DFT results

Task: estimate the HSE06-D3(BJ)//r²SCAN+rVV10 result for the reaction O-[C3H9Si]* + ZrCp(NMe2)3 → O-Zr(C5H5)(NMe2)2* + [C3H9Si]NMe2 (ZrCp(NMe2)3 = (cyclopentadienyl)tris(dimethylamido)zirconium) at a full inhibitor layer of (dimethylamino)trimethylsilane (bound by SiMe3(NMe2) + H* → SiC3H9* + C2H7N; 2.8 per nm²), less one molecule per cell, on a-SiO2 with a surface OH coverage of 4.1 per nm² (supercell area of 1.45 nm²) (remark: not checked against measurements; one patch of a glass that a learned potential made; the slab has a lower form).
Answer: ΔEr for non-interacting reactants going to non-interacting products 0.24 eV

Task: estimate the transition-state theory on rev-vdW-DF2//r²SCAN+rVV10 result for the reaction [C2H2N3]* + HfCp(NMe2)3 → NMe2* + [C2H2N3]Hf(C5H5)(NMe2)2* (HfCp(NMe2)3 = (cyclopentadienyl)tris(dimethylamido)hafnium) at a full inhibitor layer of 1,2,4-triazole (bound by triazole + OH* → C2H2N3* + H2O; 4.2 per nm²), less one molecule per cell, on a-HfO2 with a surface OH coverage of 6.7 per nm² (in-plane cell area 1.19 nm², pressure of the gas 10 Pa) (remark: not checked against measurements; an unconfirmed saddle; one patch of a glass that a learned potential made; with estimated vibrations).
Answer: base-10 logarithm of the unimolecular rate constant from the adsorbed state in s⁻¹ at 250 °C -6.1